First-principles data

- Al$_3$YN$_4$ (Cm), rhenium substituting for yttrium ($\mathrm{Re_{Y}}$), an ordered alloy: r²SCAN Re–N nearest-neighbour bond length for charge +1 1.91 Å, distance of the Re atom from the lattice site, charge +1 0.23 Å
- Al$_7$ScN$_8$ (Cm), rhenium substituting for aluminum ($\mathrm{Re_{Al}}$), an ordered alloy, on the 2a site with 4 N neighbours at a mean 1.91 Å: DD-RSH-CAM Re–N nearest-neighbour bond length for charge +4 1.79 Å, distance of the Re atom from the lattice site, charge +4 0.04 Å, Re–N nearest-neighbour bond length for charge +3 1.84 Å, distance of the Re atom from the lattice site, charge +3 0.10 Å, Re–N nearest-neighbour bond length for charge +2 1.88 Å, distance of the Re atom from the lattice site, charge +2 0.25 Å